Crystal	Space group	System	Theory	Mean density of states in a window of roughly ±0.2 eV centred on EF [states/eV per atom]	Energy relative to the unstrained structure [meV/atom]	Tension-positive uniaxial stress [GPa]
Nb₂MoZn	P4/mmm, no. 123	-2.25% uniaxial strain along [110]	DFT (PBEsol)	0.485	5.482	-5.015